First-principles data

crystal, symmetry, method, theoretical band gap [eV]
CaCeHfPN5, Fmmm, HSE, 1.8